Calculated properties

According to r2SCAN meta-GGA, Sc4Fe3Ga16 (P4/mmm) has a g(EF) of 0.33 per eV per atom.
At the r2SCAN meta-GGA level, Pd4PtAu4 (I4/mmm) shows a g(EF) of 0.54 per eV per atom.
At the r2SCAN meta-GGA level, Ti4Ni3Pd (R-3m) shows a g(EF) of 1.07 per eV per atom.
At the r2SCAN meta-GGA level, W5Mo (C2/m) shows a g(EF) of 0.39 per eV per atom.
At the r2SCAN meta-GGA level, Zr2RuPt5 (Pbam) shows a g(EF) of 0.58 per eV per atom.
At the r2SCAN meta-GGA level, LaCu5Al7 (Imm2) shows a g(EF) of 0.25 per eV per atom.
According to r2SCAN meta-GGA, LaCoRh2B (P4/mmm) has a g(EF) of 0.28 per eV per atom.
According to r2SCAN meta-GGA, Sc3Ni2Ge3 (Cmcm) has a g(EF) of 0.34 per eV per atom.
According to r2SCAN meta-GGA, VPd14Zn (P4/mmm) has a g(EF) of 1.08 per eV per atom.
At the r2SCAN meta-GGA level, Ca2Ir4Ge3Sb (P-4m2) shows a g(EF) of 0.47 per eV per atom.
At the r2SCAN meta-GGA level, MnFeRu4Ga2 (P4/mmm) shows a g(EF) of 0.54 per eV per atom.
At the r2SCAN meta-GGA level, SrCu2Sb2 (P4/nmm) shows a g(EF) of 0.29 per eV per atom.
According to r2SCAN meta-GGA, Cr2MnIr9 (P-1) has a g(EF) of 0.77 per eV per atom.
At the r2SCAN meta-GGA level, Sc5Mg2 (I4/mmm) shows a g(EF) of 0.45 per eV per atom.
According to r2SCAN meta-GGA, Ni6AlAs (P4/mmm) has a g(EF) of 0.56 per eV per atom.
At the r²SCAN+rVV10 level, AgPd3Te6 (R3) shows a g(EF) of 0.49 per eV per atom.